Simulation summary

DFT-r2SCAN run on MnInF3 (space group Ama2, no. 40), (100)-oriented surface, 8.1 Å thick (remark: not the ground state) finished: net magnetic moment μ = 1.00 Bohr magnetons per atom
DFT-HSE06 run on NbTa10 (space group C2/m, no. 12) finished: calculated band gap Eg = 0.00 eV
DFT-HSE06 run on ZnAg4Au5 (space group P4/mmm, no. 123), (110)-oriented surface, 8.1 Å thick (remark: doubtful: it includes the strain energy of another functional's geometry) finished: specific surface energy = 0.90 J m⁻²
DFT-HSE06 run on TaCrCa2O6 (space group C2/m, no. 12), neutral calcium vacancy, 40-atom cell, chemical potentials of the pure elements (remark: not the ground state; doubtful: it includes the strain energy of another functional's geometry) finished: formation enthalpy = 8.43 eV
DFT-PBEsol run on BeZn3TeS3 (space group R3m) finished: vL (polycrystal) = 5.145 km s⁻¹, isotropic aggregate VS = 2.792 km s⁻¹, Debye temperature (elastic) = 342.5 K
r²SCAN+rVV10 run on BiCoRbCl6 (space group P312, no. 149), (11-20)-oriented surface, 13.4 Å thick finished: largest local magnetic moment (spin contribution) = 2.648 Bohr magnetons
HISS run on α-copper(II) orthovanadate (space group P-1, no. 2), rhenium substituting for vanadium, 1 of 4 replaced finished: calculated gap between the highest occupied and lowest unoccupied levels = 0.849 eV, net μ_spin per cell = 4 Bohr magnetons, largest local magnetic moment (spin contribution) = 0.807 Bohr magnetons
GAM run on ZnRh2Ba2 (space group R-3m, no. 166) finished: calculated band gap Eg = 0.00 eV
DFT-PBEsol run on CaPt4P2 (space group P42/mnm), neutral Pt vacancy, 28-atom cell, from the pure elements finished: formation enthalpy = 0.72 eV
rMS-RPBEl run on C2NH8Br (space group P2_1/m, no. 11), arsenic substituting for nitrogen, 1 of 4 replaced finished: calculated max. energy gap near EF = 5.331 eV, calculated gap between the highest occupied and lowest unoccupied levels = 5.331 eV
vdW-DF-C09 run on double perovskite IrZnLa2O6, (010)-oriented surface, 11.5 Å thick finished: DOS near EF (about ±0.2 eV) = 0.471 states/eV per atom, degree of spin polarisation around EF = -65.01 %, largest local magnetic moment (spin contribution) = 0.570 Bohr magnetons
rVV10 run on Mo2Ta2S5Se3 (space group P3m1, no. 156), neutral antisite sulfur on the selenium sublattice (site 2 of 3), 48-atom supercell (remark: doubtful: the cells may differ in a second way, such as a distortion that only some of them made, so their differences needn't come from the stated change) finished: DOS near EF (about ±0.4 eV) = 0.382 states/eV per atom
DFT-HSE06 run on AlCu2Ti (space group Fm-3m, no. 225), chromium substituting for titanium, 1 of 8 replaced finished: DOS near EF (about ±0.4 eV) = 0.276 states/eV per atom, degree of spin polarisation around EF = 12.59 %, net μ_spin per cell = 3.818 Bohr magnetons, largest local magnetic moment (spin contribution) = 3.886 Bohr magnetons
PBEsol+DMFT run on SnTi2, (10-10) surface slab, ca. 8 Å thick, outermost tin exchanged for silicon finished: largest persistent d-electron local moment in the paramagnet = 0.570 Bohr magnetons, max. d-shell μ_inst = 1.760 Bohr magnetons, quasi-particle mass in units of the bare band mass = 1.412
DFT-PBEsol run on CoFe3Mn2 (space group P3m1, no. 156) finished: DOS near EF (about ±0.4 eV) = 1.161 states/eV per atom, degree of spin polarisation around EF = 50.69 %, largest local magnetic moment (spin contribution) = 2.380 Bohr magnetons
SOGGA run on FeRuZrSc (space group F-43m, no. 216), hafnium substituting for zirconium, 1 of 8 replaced finished: substitution energy E_sub = -0.22 eV
DFT-HSE06 run on AlCrTi4N2 (space group P-6m2, no. 187), (11-20)-oriented surface, 7.3 Å thick (remark: doubtful) finished: net magnetic moment μ = 0.23 Bohr magnetons per atom
DFT-r2SCAN run on Cu4IrTa (space group F-43m, no. 216) finished: calculated band gap Eg = 0.00 eV
DFT-r2SCAN run on NaO (sodium peroxide) (space group Cmce, no. 64) finished: enthalpy of formation = -1.18 eV per atom; vs experimental value: Na2O2 (hexagonal, P-62m): formation enthalpy -513 kJ/mol (298 K)
r²SCAN+D3(BJ)-ATM run on CuSr2P2O8 (space group C2/m, no. 12), (001)-oriented surface, 18.8 Å thick (remark: not the ground state) finished: ionization potential = 5.93 eV
r²SCAN+rVV10 run on V2MoO6 (space group P42/mnm), (100) surface, 7.0 Å film finished: DOS near EF (about ±0.2 eV) = 0.242 states/eV per atom, degree of spin polarisation around EF = 98.92 %, largest local magnetic moment (spin contribution) = 1.540 Bohr magnetons
DFT-r2SCAN run on Sc4SnC2Se (space group P-6m2) finished: DOS near EF (about ±0.4 eV) = 0.219 states/eV per atom
DFT-HSE06 run on PtCaAs (space group P-6m2, no. 187), (11-20)-oriented surface, 8.4 Å thick finished: work function = 3.94 eV
rMS-RPBEl run on ZnRhSr, (100) surface slab, roughly 9 angstroms thick, using the ordered phase's crystallographic axes, outermost rhodium atoms replaced by ruthenium finished: work function = 1.86 eV